Simulation summary

DD-PBE0 run on N on O's site in amorphous InGaZnO4 of low density (4.75 g/cm³), mean over sites (remark: a learned potential made the glass; not checked against measurements, and a related check on crystals missed) finished: reaction energy for filling the oxygen vacancy with ½N2 (charge state 0 → -1, Fermi level at the CBM, negative if favorable) = -0.21 eV